Calculated properties

pristine ruthenium (0001) substrate, surface Ru atom (bonded to H and 9 Ru, and to C of the adsorbate; level with the adsorbate-free surface's top heavy atom; one of 5 alike) beside intact adsorbed (2,4-dimethylpentadienyl)(ethylcyclopentadienyl)ruthenium, coverage 0.99 per nm² by RPBE ΔSCF on r2SCAN+rVV10 geometries (remark: its lab check passed, but had no case like this; partly dissociated, with a bond stretched by over 18%) → ruthenium 3d5/2 electron binding energy below the Fermi level after calibration against a single experimental peak 279.77 eV, Ru 3d5/2 binding energy shift relative to the substrate peak -0.23 eV
bare RuAl (110) substrate, surface Ru atom (bonded to 6 Al and 4 Ru, and to In of the adsorbate; level with the adsorbate-free surface's top heavy atom; one of 2 alike) beside reacted InMe3 (split into CH3In (on Al and Ru) and 2 × CH3 (on Al and Ru)), coverage 1.00 per nm² by r2SCAN ΔSCF on r2SCAN+rVV10 geometries (remark: its lab check passed, but had no case like this; its calibration, in a metal, may not carry over; other products may be lower) → ruthenium 3d5/2 electron binding energy below the Fermi level after calibration against a single experimental peak 278.64 eV